DFT results

compound; symmetry; system; functional; remark; surface formation energy [J m⁻²]; experimental value
Ca2Sc4SiS5(101) surface; P2/m, No. 10; -; r2SCAN; -; 0.67; -
LaRu2Ga2B(001) surface; P4/mmm, No. 123; -; PBEsol; -; 1.46; -
LaSbO4 (lanthanum orthoantimonate); P21/c, No. 14; (012) surface; r2SCAN; -; 1.06; -
LaLu(BO3)2(100) surface; P21/m, No. 11; -; r2SCAN; perhaps lowered by a distortion; 0.75; -
Ga5Al5Sb8As2; P2; (102) surface; r2SCAN; -; 0.64; -
c-Zr3N4; I-43d; (411) surface; r2SCAN; may be polar; 2.24; -
Zn3Te2S; Cmc21; (310) surface; r2SCAN; -; 0.33; -
TaNbN2(20-21) surface; P-6m2, No. 187; -; r2SCAN; -; 2.83; -
CdZn4S5(11-20) surface; R3m, No. 160; -; r2SCAN; -; 0.47; -
anatase-type zirconia(101) surface; -; -; r2SCAN; -; 0.97; ZrO2 (monoclinic, P21/c): mean surface energy = 2.9 J/m² (surface enthalpy, hydrated surface, averaged over facets, calorimetry on nanoparticles)
Ba2LaGaTe3Se2(110) surface; Ima2, No. 46; -; r2SCAN; -; 0.40; -
Ir2Sb3(11-20) surface; P63/mmc, No. 194; -; PBEsol; -; 0.81; -